With HISS+SOC, we obtain for the (110) surface of Fr2NiCl6 (space group Fm-3m) (14.5 Å film) a calculated band gap of 2.5 eV.
With HSE06, we obtain for the (110) face of In$_{3}$ZnSr$_{4}$ (space group P4/mmm, No. 123) (8.3 Å thick) a calculated band gap of 0.0 eV.
With r2SCAN, we obtain for AuTa$_{8}$ (space group C2/m, No. 12) a calculated band gap of 0.0 eV.
Calculations on the (11-20) surface of KInSbH (space group R3m) (13.6 Å film) with LDA yield a calculated band gap of 1.1 eV.